First-principles data

1. 3C-Ag, biaxial ε∥ = +0.75%, (110) plane: r2SCAN meta-GGA density of states within about 0.2 eV of the Fermi level 0.259 states/eV per atom, mean Fermi velocity 14.70 10⁵ m/s, energy relative to the unstrained cell 0.726 meV/atom, mean in-plane stress, positive in tension 1.081 GPa
2. GeNiTa (P6̄2m): r2SCAN meta-GGA density of states within about 0.2 eV of the Fermi level 0.689 states/eV per atom, energy relative to the Pnma structure 88.64 meV/atom
3. Sc4AsSe3 (Cmmm), +1.5% uniaxial strain along [010]: HLE17 density of states within about 0.2 eV of the Fermi level 0.644 states/eV per atom
4. Al₂TaZn (I4/mmm): MS2 density of states within about 0.2 eV of the Fermi level 0.393 states/eV per atom, mean Fermi velocity 4.907 10⁵ m/s